Calculated properties

Calculations on RbScMnF6 (Imma) with PBE+U yield a calculated band gap on the k-point mesh, which may exceed the true gap (0 if below 0.1 eV) of 3.69 eV.